Q: What does HSE06 hybrid DFT give for Ce₂NdY₃N₆ in C2/m (remark: 4f moments left out)?
A: The largest magnitude of the magnetisation integrated over one Ce-centred atomic sphere is 0.80 μB.